First-principles data

crystal	symmetry	method	electron mean free path–resistivity product λρ_0 [10⁻¹⁶ Ω m²]	resistivity times electron mean free path along the axis where the product is smallest [10⁻¹⁶ Ω m²]	(ρλ)_max (worst axis) [10⁻¹⁶ Ω m²]	transport spin polarisation P$_{t}$ (negative for minority spin) [%]
N2 U1 Zr1	R$\bar{3}$m	DFT (r2SCAN)	14.9	14.9	14.9	-2
Be17 Nb2	R$\bar{3}$m	DFT (r2SCAN)	15.3	14.2	15.9	0.00